interstitial N2 in amorphous Ga-Zn-O (Ga:Zn = 1:2) (EC − EF = 0 eV, reference: N2(g)) was studied in HISS (remark: a learned potential made the glass; not checked against measurements; without dispersion), where its site-to-site spread (1σ) in formation energy next to voids for charge state 0 equals 0.29 eV.

the gas-phase dissociation Pt(CO)3(CNMe)⁻ (in loosely held pieces) → Pt(CO)3 + CNMe⁻ (as loosely held pieces) (CNMe: methyl isocyanide) was studied in ωB97M-V//ωB97X-D3(BJ) (remark: not checked against measurements), where its ΔE_diss(0 K) equals 1.79 eV.

A loss peak (mostly the O-H stretch of hydrogen-bonded OH bonded to Si) in the infrared difference spectrum (after less before, reacting groups only, field normal to the surface, 20 cm-1 line width) of the step O-H* + Hf(NMe2)4 → O-Hf(NMe2)3* + HNMe2 on 4H-SiC(0001), with one OH on each top Si atom (1.0 nm² cell) was studied in r2SCAN+rVV10 (remark: not checked against measurements; an idealized termination; the product may have lower forms), where its IR intensity loss per cell (equivalent single line of the same peak height) equals 60 km/mol.

Within LDA, (Sb, N) co-doped rutile TiO2 with 1 Sb replacing Ti and 1 N replacing O in 16 formula units (most stable configuration found, relaxed to zero stress, Fmm2, undistorted rutile cell axes a ≤ b) (remark: the same calculation in r2SCAN+rVV10 missed its lab check; functionals disagree on whether it's polar; the cell is polar, so this may be a frozen ferroelectric's response; undoped rutile TiO2 comes out much too soft) is found to have a soft-mode wavenumber along a of 70 cm^-1, an ω_soft (E ∥ b) of 70 cm^-1, a soft TO mode frequency for E ∥ c of 57 cm^-1, a fractional soft-mode contribution to ε_ion along a of 0.10, a fractional soft-mode contribution to ε_ion along b of 0.10 and a fractional soft-mode contribution to ε_ion along c of 0.60.

Within r2SCAN+rVV10, an As dangling bond backed by two Ga and one As, near the Al2O3/As-terminated GaAs(001) interface (1.6 Å into the GaAs from interface 2, the lower As-terminated (001) face of GaAs against Al2O3, total charge 0, reaction: As-H + H′2 → As-H′ + HH′) (remark: one path at one site in one model; an end point may not be fully relaxed; more than one step, with one saddle converged; not checked against measurements) is found to have a transition state (TS) energy with the non-interacting neutral passivated defect and H2 gas molecule as the reference of 0.81 eV.

Within r2SCAN+rVV10 with HSE06 band edges, a Gd-on-As substitution in As2Se3 in C2/m (4i site, CN = 6 (Se), d_avg = 2.68 Å, each μ equal to that of the pure element) (remark: the guest's 4f shell is frozen; not checked against measurements) is found to have an E_form (EF at midgap) of -4.65 eV and a stable charge state q at midgap EF of 0.00 e.

Hf0.5Zr0.5O2 in the tetragonal P42/nmc structure with Pr replacing 18.8% of the cations, charge-balanced by vacancies on 4.69% of the O sites (zero stress, one Hf13Zr13Pr6O61 special quasirandom structure (SQS)) was studied in r2SCAN+rVV10 (remark: the tetragonal cell is distorted, and is tetragonal only on average; nearer to cubic than to tetragonal), where its effective number of nearest neighbors of O equals 3.3 and its mean interatomic distance from O to its bonded neighbors equals 2.168 Å.

Within rev-vdW-DF2, SiBr2I adsorbed on Sc/Si-terminated ScSi(010) (axes c < a < b) (remark: some starts fell apart, so it may be short-lived) is found to have a nearest-neighbour Br_ads–Sc_surf distance of 2.72 Å, a nearest-neighbour Si_ads–Sc_surf distance of 2.73 Å, a nearest-neighbour I_ads–Sc_surf distance of 3.05 Å, a length of the longest Br-Si bond within the adsorbed species of 2.49 Å and a length of the Si–I bond in the adsorbed state of 2.82 Å.

A Zn–H defect pair (Zn_Ga–H_i) in zinc-blende GaP (charge -1, spin 1/2, about Cs symmetry, nucleus: Ga with 4 P at 2.37 to 2.58 Å, with the most spin) was studied in HSE06 (remark: this charge is never the stable one; the isotropic part lacks core polarization), where its ⁶⁹Ga A-tensor eigenvalue of least magnitude equals 1658 MHz, its middle principal value of A(⁶⁹Ga) by magnitude equals 1660 MHz and its largest-magnitude principal value of the ⁶⁹Ga hyperfine tensor equals 1839 MHz.

Within ωB97X-D3(BJ), the transition state of the gas-phase addition Mo((CH3)3CN)2(N(CH3)2)2 + BH3 → MoH(BH2NC(CH3)3)((CH3)3CN)(N(CH3)2)2 (singlet path, step 2 of 2) is found to have an absolute value of the imaginary frequency of 257 cm^-1, a r(Mo–B) for the extra bond linking the two reactants of 2.45 Å, a Mayer bond order (MBO) of the additional Mo–B bond linking the reactants of 0.28 and a sum of Hirshfeld charges on the atoms of the first reactant of 0.13 e.

Within ωB97M-V/SMD//B3LYP-D4, Ge-H scission by HF (aq., Ge(GeH3)(SiH3)2-H cluster for SiGe) (reactants plus 3 explicit H2O, etchant conc. 1 M, direct non-adduct route) (remark: this method missed its lab check; ωB97M-V's barriers for Ge and SiGe are far above those from measured etch rates) is found to have a gas-phase electronic contribution to the activation free energy at 25 °C of 188.7 kJ/mol, a continuum solvation correction ΔΔG_solv to the free-energy barrier at 25 °C of -79.4 kJ/mol, a zero-point correction to the Gibbs free energy barrier at 25 °C of -7.2 kJ/mol, a thermal enthalpy term in the activation free energy at 25 °C of 3.8 kJ/mol and a contribution of the entropy of activation to ΔG‡ at 25 °C (−TΔS‡) of 43.5 kJ/mol.

the reaction Hf(MeCp)2(NH3)* → Hf(MeCp)2* + NH3* on Hf/N-terminated HfN(100) was studied in rev-vdW-DF2 (remark: this method puts whole depositions too far uphill), where its ΔE_rxn (species adsorbed separately) equals -1.10 eV.

the intermediate for aqueous cleavage of the In-N bond in the InCl2(H2O)-NHIn(OH)2(H2O) cluster model of InN by HF in the presence of H3O⁺ (3 further explicit waters, etchant at 1 mol/L, its parts already together, a path on which the metal first binds the new group; at this point: with the bond whole and a new group other than water on the metal) was studied in ωB97M-V/SMD//B3LYP-D4, where its Wiberg bond order (WBO) of the indium–nitrogen bond to the leaving group equals 0.49, its partial charge on the central In from IAO population analysis equals 1.35 e, its IAO partial charge of the leaving nitrogen atom equals -1.00 e and its Wiberg bond order of the new In–F bond equals 0.38.

Within DD-RSH-CAM, a Be-on-Sc substitution in cubic Sc2O3 (24d site, 6-fold O coordination, mean distance 2.12 Å) (remark: a further charge may be stable; this method missed its lab check) is found to have a highest stable charge q of 3 e and a lowest stable charge state of -1 e.

Within PBEsol, Bi at the Cu/rock-salt TaN coincidence interface (Cu(111) ∥ TaN(111), Ta-terminated) (one solute atom per 0.72 nm², with TaN strained -2.3% and -2.3% to fit a 13:9 surface-cell match at 13.9° rotation) (remark: the same calculation in r2SCAN missed its lab check; an idealized interface, with no sites tried inside the TaN; the partner has distorted; the conductor would break within itself first) is found to have a solute-induced change in the work of separation per solute atom in the Rice-Wang model, solute on the Cu side after fracture (negative = embrittling) of -2.20 eV.

Nb_Ir substitutional defect in amorphous Ir45Ta55 (average over sites) was studied in RPBE on r2SCAN geometries (remark: not checked against measurements; a learned potential made the glass; some hops end in hardly any well; only 1 site gave a value; sites were chosen for an easy hop of the host's atom), where its migration barrier into a neighboring Ir vacancy equals 0.18 eV.

An O atom (bonded to 2 In, 1 Ga and 1 Zn; 3.74 Å from the defect) at interstitial H (charge +1; as a hydroxyl; nearest metals In at 2.4 Å, In at 2.6 Å, In at 2.7 Å, Ga at 2.8 Å and Ga at 2.8 Å) in amorphous In-Ga-Zn oxide (In:Ga:Zn = 4:1:1) was studied in r2SCAN (remark: such values missed their lab check; a learned potential made the glass; includes a lasting rearrangement of the glass), where its C_Q (e²qQ/h) of ¹⁷O equals 3.67 MHz and its quadrupolar asymmetry equals 0.47.

Within RPBE at r2SCAN's lattice, a B–Ga defect pair (B_Al–Ga_Al) in wurtzite AlN (q = +1, point group C1) is found to have an average B–N bond length over 3 bonds to the defect B of 1.528 Å.

Within HSE06, a Hf–vacancy defect pair (Hf_La–V_La) in hexagonal La2O3 (charge -1, spin 1/2, about C1 symmetry, nucleus: Hf with 6 O at 2.07 to 2.15 Å, part of the defect, 3.37 Å from the atom with the most spin) (remark: this charge is never the stable one; not fully relaxed) is found to have a Voronoi spin population of the atom of -0.007 electrons and a d-orbital spin population in the atom's PAW sphere of -0.006 electrons.

Within r2SCAN on HSE06 geometries, Zr on Hf's site next to Zr on Hf's site in HfO2 in Pca21 (charge -1, spin 1/2, about C1 symmetry, nucleus: O with 2 Hf at 2.01 to 2.08 Å and 1 Zr at 2.19 Å, 3.58 Å from the atom with the most spin) (remark: the electron may be partly the host's own) is found to have an electric quadrupole interaction constant eQV_zz/h of O-17 of 1.66 MHz and a Voronoi spin population of the atom of 0.059 electrons.

Within r2SCAN with HSE06 band edges, a Pb-on-Dy substitution in cubic Dy2O3 (lattice site of multiplicity 8 and Wyckoff letter a, bonded to 6 O, bond lengths averaging 2.28 Å) (remark: a charge may not be stable; this method missed its lab check) is found to have a lowest stable charge state of -2 e.

Within RPBE//rev-vdW-DF2, the reaction HCOOH* → CHOH* + O* on Ru(10-15) precovered with 8.9 O per nm² (1.35 nm² cell) (remark: the layer rearranges into a higher form than its reference, and a lower one may exist; the barrier may be too high, as the path starts above the reactants' lowest state; the search may have missed a lower arrangement of the layer) is found to have a reverse reaction barrier with respect to separately adsorbed products of 0.42 eV.

A Be-on-Nb substitution in NbSi2 in P6_222 (Δμi ≤ 0 and vacancy E_f ≥ 0 as the only bounds on the rich limits, no limits from other compounds) was studied in RPBE on r2SCAN geometries (remark: not checked against measurements), where its dissolution energy of Be from bulk Be (Nb-rich) equals 3.59 eV and its dissolution energy of Be from bulk Be (Si-rich) equals 2.01 eV.

Within r2SCAN on HSE06 geometries, Cd on Ga's site next to Zn on Ga's site in wurtzite GaN in P63mc (charge -1, spin 1/2, about C1 symmetry, nucleus: Cd with 4 N at 2.15 to 2.22 Å, part of the defect, 2.22 Å from the atom with the most spin) (remark: the isotropic part lacks core polarization) is found to have an isotropic hyperfine parameter a(¹¹¹Cd) of 253 MHz and a b(¹¹¹Cd) [A∥ = a + 2b] of -35.1 MHz.

Within HSE06 ΔSCF on r2SCAN+rVV10 geometries, a C atom (bonded to 2 H, C and S) of intact adsorbed EtSH on bare a-Al2O3 (surface coverage 0.90 nm⁻²) (remark: its lab check passed, but had no case like this; one small patch, and a learned potential made the glass; at best metastable, as a reacted form is lower) is found to have a binding energy Eb of the carbon 1s level with respect to the vacuum level of the surface without adsorbates (calibrated to one measured line) of 291.92 eV.

Within PBEsol on r2SCAN geometries, interstitial Ag (Ag_i) diffusion in V2N in P-31m (remark: not checked against measurements) is found to have a migration energy in the (001) plane of 1.58 eV, a 3D migration barrier of 3.23 eV and a solution energy at the highest saddle point, relative to bulk Ag of 8.51 eV.

Within r2SCAN with HSE06 band edges, a B-on-Si substitution in zircon-type ZrSiO4 (at chemical potentials of 0 eV (B) and 0 eV (Si) with respect to the elemental reference phases) (remark: not checked against measurements) is found to have an energy of formation for net charge +1 with the electron chemical potential at the VBM of 3.66 eV, an energy of formation for net charge -1 with the electron chemical potential at the VBM of 5.61 eV and an E_form (EF at midgap) of 2.38 eV.

monoclinic CoGe in C2/m ((001)-oriented single crystal, current in the (001) plane at 90° to [010], completely diffuse boundary scattering at the surfaces) was studied in r2SCAN + a Boltzmann size-effect model (remark: not checked against measurements; its bulk resistivity comes from a calculation that missed its lab check), where its electrical resistivity at T = 295 K for a square cross-section interconnect line with 5 nm width equals 145 micro-ohm cm, its electrical resistivity at T = 295 K for a square cross-section interconnect line with 10 nm width equals 95.9 micro-ohm cm and its electrical resistivity at T = 295 K for a square cross-section interconnect line with 20 nm width equals 71.6 micro-ohm cm.

ScPtGa in Pnma was studied in PBEsol (remark: not checked against measurements), where its electron-phonon coupling constant λ equals 0.491, its transport electron-phonon coupling constant λtr along a equals 0.626, its λtr along the b axis equals 0.486, its λtr along the c axis equals 0.478 and its logarithmic average phonon frequency ω_log equals 9.92 meV.

An Y–vacancy defect pair (Y_Zr–V_O) in ordered Hf0.5Zr0.5O2 in Pc (alloy with ordered site occupancies, energetically preferred defect structure taken separately for each charge) was studied in r2SCAN (remark: not checked against measurements), where its charge-state transition level (+/0) referenced to the VBM equals 3.06 eV, its pressure dependence of the (+1/0) level above EV, d(ET − EV)/dP equals -6 meV/GPa and its pressure dependence of the (+1/0) level depth below EC, d(EC − ET)/dP equals 19 meV/GPa.

An O atom (bonded to 2 Ga; 1.55 Å from the defect) at interstitial H (charge -1; as a hydroxyl; nearest metals Ga at 2.4 Å, Ga at 2.5 Å, Ga at 2.6 Å, Ga at 2.6 Å and Ga at 2.9 Å) in amorphous oxide of Ga and Zn in the atomic ratio 5:1 was studied in HSE06 on r2SCAN geometries (remark: such values missed their lab check; a learned potential made the glass; metals trap two of the electrons; includes a lasting rearrangement of the glass), where its C_Q (e²qQ/h) of ¹⁷O equals -4.96 MHz.

A Zn atom (bonded to 5 O; to 4 O without the defect; 3.60 Å from the defect) at interstitial H (charge -1; as a hydroxyl; nearest metals Ga at 2.5 Å, Ga at 2.5 Å, Ga at 2.8 Å, In at 2.8 Å and In at 3.0 Å) in amorphous oxide with a metal composition of In:Ga:Zn = 1:2:1 was studied in HSE06 on r2SCAN geometries (remark: such values missed their lab check; a learned potential made the glass; it may ionize in a larger cell; metals trap two of the electrons, and in HSE06 such forms are almost never as stable as charge +1; includes a lasting rearrangement of the glass), where its zinc-67 quadrupolar coupling C_Q equals 19.0 MHz.